low-density amorphous InGaZnO₄ (4.75 g/cm³), Ga atom (bonded to 4 O; 3.53 Å from the defect) at an O vacancy (charge 0; the missing O was bonded to 2 In, 1 Ga and 1 Zn; nearest metals Ga at 2.0 Å, Zn at 2.5 Å, In at 2.6 Å, In at 2.9 Å and Zn at 3.3 Å) by LAK on r2SCAN geometries (remark: such values missed their lab check; a learned potential made the glass) → quadrupole coupling C_Q of ⁷¹Ga 16.7 MHz
In-Ga-Zn oxide (amorphous, 2:2:1 metal atomic ratio), Ga atom (bonded to 4 O at 1.83 to 1.92 Å), defect-free, quenched sample 3 by LAK on r2SCAN geometries (remark: such values missed their lab check; a learned potential made the glass) → quadrupole coupling C_Q of ⁷¹Ga 22.9 MHz
amorphous In-Ga-Zn oxide (In:Ga:Zn = 3:1:2), Ga atom (bonded to 6 O at 1.97 to 2.04 Å), defect-free, quenched sample 3 by LAK on r2SCAN geometries (remark: such values missed their lab check; a learned potential made the glass) → quadrupole coupling C_Q of ⁷¹Ga -6.6 MHz
non-crystalline Ga-Zn oxide of metal composition Ga:Zn = 5:1, Ga atom (bonded to 4 O; 2.98 Å from the defect) at interstitial H (charge -1; as H on metal; nearest metals Ga at 1.5 Å, Ga at 1.8 Å, Ga at 3.0 Å, Ga at 3.1 Å and Ga at 3.2 Å) by r²SCAN (remark: such values missed their lab check; a learned potential made the glass; usually not the lowest form at this charge) → quadrupole coupling C_Q of ⁷¹Ga 15.4 MHz, field-gradient asymmetry η 0.76
amorphous In-Ga-Zn oxide (In:Ga:Zn = 1:4:1), Ga atom (bonded to 4 O; 3.26 Å from the defect) at interstitial H (charge -1; as a hydroxyl; nearest metals Ga at 2.4 Å, Zn at 2.5 Å, Zn at 2.5 Å, Ga at 2.8 Å and In at 3.0 Å) by HSE06 on r2SCAN geometries (remark: such values missed their lab check; a learned potential made the glass; it may ionize in a larger cell; metals trap two of the electrons, and in HSE06 such forms are almost never as stable as charge +1) → quadrupole coupling C_Q of ⁷¹Ga 24.9 MHz
In-Ga-Zn oxide (amorphous, 5:1:3 metal atomic ratio), Ga atom (bonded to 4 O at 1.80 to 1.92 Å), defect-free, quenched sample 1 by LAK on r2SCAN geometries (remark: such values missed their lab check; a learned potential made the glass) → quadrupole coupling C_Q of ⁷¹Ga -19.1 MHz
In-Ga-Zn oxide (amorphous, 1:2:1 metal atomic ratio), Ga atom (bonded to 4 O at 1.82 to 1.87 Å), defect-free, quenched sample 1 by r²SCAN (remark: such values missed their lab check; a learned potential made the glass; the sign means little, as η is near 1) → quadrupole coupling C_Q of ⁷¹Ga -13.4 MHz, field-gradient asymmetry η 0.99
non-crystalline Ga₂O₃, Ga atom (bonded to 5 O; to 4 O without the defect; 3.93 Å from the defect) at an O vacancy holding one H (charge -1; as H on metal; the missing O was bonded to 3 Ga; nearest metals Ga at 1.6 Å, Ga at 1.6 Å, Ga at 2.1 Å, Ga at 3.3 Å and Ga at 3.4 Å) by LAK on r2SCAN geometries (remark: such values missed their lab check; a learned potential made the glass; metals trap two of the electrons, and in HSE06 such forms are almost never as stable as charge +1) → quadrupole coupling C_Q of ⁷¹Ga -13.9 MHz
amorphous Ga-Zn oxide (Ga:Zn = 1:1), Ga atom (bonded to 4 O; 3.56 Å from the defect) at interstitial H (charge -1; as H on metal; nearest metals Zn at 1.7 Å, Zn at 1.9 Å, Ga at 2.4 Å, Ga at 3.2 Å and Zn at 3.3 Å) by HSE06 on r2SCAN geometries (remark: such values missed their lab check; a learned potential made the glass; usually not the lowest form at this charge) → quadrupole coupling C_Q of ⁷¹Ga 27.9 MHz
In-Ga-Zn oxide (amorphous, 2:1:1 metal atomic ratio), Ga atom (neighbours O at 1.81, 1.84, 1.90 and 2.30 Å; H at 1.69 Å; nearest metal Zn at 2.93 Å; 1.69 Å from the defect) at interstitial H (charge -1; as H on metal; nearest metals Ga at 1.7 Å, Ga at 1.7 Å, Ga at 2.8 Å, Ga at 3.1 Å and Zn at 3.3 Å) by r²SCAN (remark: such values missed their lab check; a learned potential made the glass; usually not the lowest form at this charge; the sign means little, as η is near 1) → quadrupole coupling C_Q of ⁷¹Ga -18.3 MHz, field-gradient asymmetry η 0.94
In-Ga-Zn oxide (amorphous, 1:1:2 metal atomic ratio), Ga atom (bonded to 4 O at 1.82 to 1.89 Å), defect-free, quenched sample 5 by HSE06 on r2SCAN geometries (remark: such values missed their lab check; a learned potential made the glass) → quadrupole coupling C_Q of ⁷¹Ga 17.6 MHz
non-crystalline In-Ga oxide of metal composition In:Ga = 1:5, Ga atom (bonded to 5 O at 1.91 to 2.03 Å), defect-free, quenched sample 1 by HSE06 on r2SCAN geometries (remark: such values missed their lab check; a learned potential made the glass) → quadrupole coupling C_Q of ⁷¹Ga 10.2 MHz
amorphous In-Ga-Zn oxide (In:Ga:Zn = 3:2:1), Ga atom (bonded to 5 O; to 6 O without the defect; 2.32 Å from the defect) at an O vacancy (charge +2; the missing O was bonded to 2 In and 2 Ga; nearest metals In at 2.2 Å, Ga at 2.2 Å, Ga at 2.3 Å, In at 2.4 Å and In at 3.0 Å) by r²SCAN (remark: such values missed their lab check; a learned potential made the glass; includes a lasting rearrangement of the glass) → quadrupole coupling C_Q of ⁷¹Ga -3.8 MHz, field-gradient asymmetry η 0.78
In-Ga-Zn oxide (amorphous, 2:3:1 metal atomic ratio), Ga atom (bonded to 5 O; to 4 O without the defect; 2.96 Å from the defect) at interstitial H (charge -1; as H on metal; nearest metals Zn at 1.6 Å, Ga at 1.9 Å, Zn at 2.3 Å, Ga at 2.8 Å and Ga at 3.0 Å) by LAK on r2SCAN geometries (remark: such values missed their lab check; a learned potential made the glass; usually not the lowest form at this charge) → quadrupole coupling C_Q of ⁷¹Ga -20.4 MHz
In-Ga-Zn oxide (amorphous, 3:1:1 metal atomic ratio), Ga atom (bonded to 4 O at 1.82 to 1.85 Å), defect-free, quenched sample 4 by LAK on r2SCAN geometries (remark: such values missed their lab check; a learned potential made the glass) → quadrupole coupling C_Q of ⁷¹Ga 10.8 MHz
In-Ga-Zn oxide (amorphous, 1:1:4 metal atomic ratio), Ga atom (neighbours O at 1.79, 1.82 and 1.83 Å; H at 1.84 Å; nearest metal In at 3.15 Å; 1.84 Å from the defect) at an O vacancy holding one H (charge +1; as H on metal; the missing O was bonded to 2 Ga and 1 Zn; nearest metals Zn at 1.9 Å, Ga at 1.9 Å, Ga at 1.9 Å, Ga at 3.2 Å and Ga at 3.4 Å) by r²SCAN (remark: such values missed their lab check; a learned potential made the glass) → quadrupole coupling C_Q of ⁷¹Ga 30.9 MHz, field-gradient asymmetry η 0.63